First-principles data

Cd4STeSe2 in Pc by HISS => hole effective mass (harmonic mean over directions) 0.372 m0, E_mix (ref. Cd₄SSe₃ and Cd₄STe₃, both Pmn21) 6.170 meV atom⁻¹
GaAlB2P4 in Amm2, -3% biaxial strain in the (001) plane by r²SCAN => average volume per atom 15 Å³ per atom
Ta₂V₂GeSi in P4mm, no. 99 by PBEsol+DMFT => long-time d-shell moment in the paramagnet (maximum over sites) 0.110 μ_B, largest unscreened (instantaneous) d-shell local moment 1.800 μ_B, mass enhancement m*/m 1.124
WIr₂Ni in I4/mmm, no. 139 by RPA@r2SCAN => formation enthalpy -0.2 eV atom⁻¹
SiGe₃S₆Se₂ in P1, no. 1 by DFT-LDA => average electron effective mass 0.73 m0
BTe in P3̄m1, no. 164 by r2SCAN+D3(BJ) => calculated band gap 1.8 eV
Tl₂In₃P₃S₃ in Pm, no. 6 by PET-OMat-S (machine-learned potential) => average volume per atom 28 Å³ per atom
AuF in I41/amd by DFT-LDA => calculated minimum vertical band gap 0.392 eV